First-principles data

monoclinic Sr4AgO6 (space group No. 15) by r2SCAN → shear modulus 48 GPa, Young's modulus 124 GPa
L12 TiAl3 (space group Pm-3m) by r2SCAN → shear modulus 79 GPa, Young's modulus 192 GPa [experiment: TiAl3 (tI8, I4/mmm): shear modulus = 93 GPa (polycrystal, average of single-crystal constants); TiAl3 (I4/mmm): Young's modulus = 215 GPa]
layered LiTiO2 (space group No. 166) by r2SCAN → shear modulus 80 GPa, Young's modulus 200 GPa
Y7Ge6Se20 (space group P2/m) by r2SCAN+rVV10 → shear modulus 14 GPa, Young's modulus 37 GPa
orthorhombic SmMnO3 (space group No. 62) by r2SCAN+U → shear modulus 75 GPa, Young's modulus 196 GPa
trigonal Ti3Te2S4 (space group No. 164) by r2SCAN+rVV10 → shear modulus 25 GPa, Young's modulus 61 GPa
hexagonal Tc6Ni3Pd5 (space group No. 174) by r2SCAN → shear modulus 105 GPa, Young's modulus 275 GPa
tetragonal CaIr2Si2 (space group No. 139) by r2SCAN → shear modulus 101 GPa, Young's modulus 247 GPa
trigonal Cs9K3Fe2W4O24 (space group No. 164) by r2SCAN+U → shear modulus 12 GPa, Young's modulus 32 GPa
orthorhombic GaAlO3 (space group No. 33) by r2SCAN → shear modulus 99 GPa, Young's modulus 255 GPa
monoclinic Nb31CrGe15B (space group No. 8) by r2SCAN → shear modulus 101 GPa, Young's modulus 257 GPa
monoclinic AlTe (space group No. 12) by r2SCAN+rVV10 → shear modulus 13 GPa, Young's modulus 32 GPa
monoclinic KPb5ScO12 (space group No. 8) by r2SCAN+rVV10 → shear modulus 27 GPa, Young's modulus 71 GPa
cubic Rb2LiLaH6 (space group No. 225) by r2SCAN → shear modulus 9 GPa, Young's modulus 23 GPa
tetragonal Li2Ni2Al3 (space group No. 139) by r2SCAN → shear modulus 46 GPa, Young's modulus 107 GPa
rhombohedral Y2Co3Ni (space group No. 166) by r2SCAN → shear modulus 46 GPa, Young's modulus 121 GPa